Computed values

## a-Ba₀.₇Si₀.₃O₁.₃ gate dielectric on GaN
r2SCAN with hybrid band edges results
remark: a learned potential made the glass; this method failed a lab check: barrier for electrons
ΔE_c (Ba₀.₇Si₀.₃O₁.₃ relative to GaN): 1.608 eV

## crystalline Zr on amorphous Al2O3 with 7 O/nm² between them
r²SCAN results
remark: a learned potential made the glass
separated-electrode WF: 3.639 eV
unrelaxed interfacial separation energy per unit area: 2.498 J m⁻²

## Fd-3m YPt2(111) on Fm-3m PtSn2(111)
r2SCAN+rVV10 results
interface separation energy: 2.24 J m⁻²
shortest film–substrate distance: 2.60 Å
contact potential difference: -0.58 eV

## TiAl (101)/rock salt-structured LiCl (001) stack
r2SCAN+rVV10 with HSE06 band edges results
electron barrier height: 3.33 eV

## Cmc21 Ag2GeS3(100) on F-43m ScAuSn(110)
r2SCAN+rVV10 results
interface separation energy: 1.52 J m⁻²
shortest film–substrate distance: 2.43 Å
interface dipole Δ: 1.04 eV

## Li(110) on ZrC(110) (rock salt structure)
r2SCAN+rVV10 results
equilibrium interfacial distance d_0: 1.97 Å

## R-3m CuAlO2(01-12) on F-43m LiAlSi(110)
r2SCAN+rVV10 results
interface separation energy: 1.23 J m⁻²
shortest film–substrate distance: 1.85 Å
interface dipole Δ: -0.10 eV

## Fm-3m HoAs(100) on I4/mmm Tb2O2Te(103)
r2SCAN+rVV10 with HSE06 band edges results
remark: this method failed a lab check: a barrier's change between two metals on one substrate; 4f levels left out
electron barrier height: 0.84 eV
hole barrier height: 0.93 eV

## RhSi on ZnTe(001)
r2SCAN with HSE06 band edges results
remark: this method failed a lab check: a barrier's change between two contacts on one III–V crystal; this method failed a lab check: a barrier's change between two nitrides or other such compounds on Si or Ge
electron barrier height: 1.42 eV
hole barrier height: 0.54 eV

## P-3m1 PtS2(0001) on Pnnm PtO2(010)
r2SCAN+rVV10 results
interface separation energy: 0.51 J m⁻²
shortest film–substrate distance: 2.38 Å
interface dipole Δ: -1.79 eV

## tetragonal Ta₂Ni (101)/c-BN (110)
r2SCAN+rVV10 with HSE06 band edges results
remark: this method failed a lab check: a barrier's change between two metals on one substrate
electron barrier height: 2.99 eV
hole barrier height: 2.80 eV

## Mg substituting for Ga at the Pd(001)/GaAs(001) interface, incorporated dose: 1.56x10^14 at/cm2
HSE06 results
remark: an idealized interface; the same calculation in r2SCAN failed its lab check on Si and Ge
Schottky barrier height for electrons: 1.24 eV
hole barrier height: 0.11 eV

## CsCl-type LiTl (110) on zircon-type ZrSiO₄ (110)
r2SCAN+rVV10 results
remark: this method failed a lab check: work of separation
interface separation energy: 1.21 J m⁻²

## Li interstitial at the abrupt Si(001)/SiO₂ interface, incorporated dose: 1.69x10^14 at/cm2
HSE06 results
remark: energies inside the insulator are largely the cost of charging the slab; a lone dopant may differ; an idealized interface; this method failed its lab check
relative energy of an interstitial in bulk silicon (main interface site as zero): 0.88 eV
interfacial interstitial energy relative to the main interface site: -0.01 eV

## Fm-3m HfC(100) on P4/nmm CaHBr(001)
r2SCAN+rVV10 with HSE06 band edges results
remark: this method failed a lab check: a barrier's change between two metals on one substrate
electron barrier height: 1.66 eV
hole barrier height: 3.49 eV

## Cu3Au(111) on Sn-ended CaSnO3(010) (orthorhombic perovskite structure)
r2SCAN+rVV10 with HSE06 band edges results
electron barrier height: 1.50 eV